First-principles data

C(CHCH)CHCHCHCH ring adsorbed on Rh(100) by rev-vdW-DF2 (remark: this method missed its lab check) => formation energy (against CH4(g) and H2(g)) 4.98 eV